First-principles data

compound  symmetry  system  functional  remark  result
hexagonal intermetallic DyEr3  #194  (0001) face  the study of a molecule's splitting in DFT (RPBE, on a path from the gas that only a learned potential relaxed)  on (0001)  activation barrier Ea for dissociating gaseous H2 on the surface, calculated with the RPBE functional 0.00 eV
orthorhombic titanium antimonide Ti5Sb3  #62  (010) face  RPBE  on (010), next to Ti  activation barrier Ea for dissociating gaseous H2 on the surface, calculated with the RPBE functional 0.04 eV; ETS for H2 dissociation in RPBE 0.04 eV; RPBE dissociative adsorption energy of H2 (adjacent fragments) -0.44 eV